DFT results

Formula; System; Theory; Remark; Result
low quartz (silicon dioxide); platinum atom occupying a silicon lattice site, charge +1, spin 1/2, about C2 symmetry, nucleus: O with 2 Si at 1.60 to 1.61 Å, 4.27 Å from the atom with the most spin, mean of 2 alike; r²SCAN on HSE06 geometries; "the ground state is unsure; in a test radical the isotropic part was over 25% off the all-electron value"; "isotropic ¹⁷O hyperfine coupling a -5.35 MHz; axial ¹⁷O hyperfine coupling b (A∥ = a + 2b) -3.41 MHz"
alpha-aluminum oxide; complex formed by interstitial hydrogen and interstitial hydrogen, charge +1, spin 1/2, about C1 symmetry, nucleus: O with 4 Al at 1.87 to 2.01 Å and 1 H at 1.94 Å, 1.94 Å from the atom with the most spin; PBEsol on HSE06 geometries; this charge is never the stable one; "isotropic ¹⁷O hyperfine coupling a -28.7 MHz; axial ¹⁷O hyperfine coupling b (A∥ = a + 2b) -10.4 MHz; quadrupole coupling eQVzz/h of ¹⁷O 1.96 MHz; net spin on the atom (in its Voronoi cell) 0.060 electrons"
monoclinic hafnia; gold atom occupying a hafnium lattice site, charge +2, spin 1/2, about C1 symmetry, nucleus: O with 3 Hf at 2.06 to 2.11 Å, 2.59 Å from the atom with the most spin; PBEsol on HSE06 geometries; -; "isotropic ¹⁷O hyperfine coupling a -9.47 MHz; axial ¹⁷O hyperfine coupling b (A∥ = a + 2b) -21.6 MHz; quadrupole coupling eQVzz/h of ¹⁷O -1.55 MHz; net spin on the atom (in its Voronoi cell) 0.139 electrons"